Computed values

- AsGa (F-43m), (111) CTB, a rotation twin, with 10×10²⁰ free holes per cm³: r²SCAN normal displacement across the fault (positive for expansion) 0.023 Å
- I_2 stacking fault on the (0001) plane of a chemically disordered hcp Ti0.917Al0.083 alloy, without segregation: r²SCAN (remark: this method probably overstates the magnetism; rough) rigid-body expansion along the fault-plane normal 0.07 Å
- AsB (F-43m), ISF lying in the (111) plane, under 2% compressive biaxial strain in the plane: r²SCAN normal displacement across the fault (positive for expansion) 0.034 Å, −eΔφ across the fault, going toward the cation face (φ = electrostatic potential) -0.044 eV
- (111) intrinsic stacking fault in a random fcc Ag0.75Zn0.25 alloy, without segregation: r²SCAN (remark: rough) rigid-body expansion along the fault-plane normal 0.03 Å